{"formula": "intermetallic HfAu3", "sg": "Pmmn", "xc": "vdW-DF-cx", "cell parameter a [Å]": 4.788, "lattice parameter b [Å]": 6.016, "c [Å]": 4.894}